First-principles data

Task: estimate the r²SCAN+D3(BJ) result for ZrTaNbMoS8 (Pmm2).
Answer: volume 19.9 Å³ per atom

Q: What does GGA-PBEsol give for Ta3Si5C8 (P3m1)?
A: The volume is 11.8 Å³ per atom.

Q: What does GGA-PBEsol give for NbWGe (P4/nmm)?
A: The volume is 16.2 Å³ per atom.

Q: What does GGA-PBEsol give for Mn2CoPt2Cu3 (Amm2)?
A: The volume is 12.6 Å³ per atom.